crystal, space group, method, remark, hole mass (harmonic mean over directions) [m_e]
Ta2CoIrSi2 (tantalum cobalt iridium silicide), P-4m2, mBJ, doubtful, 0.531
C4Te6, P2_1/c, r2SCAN+D3(BJ), doubtful, 1.238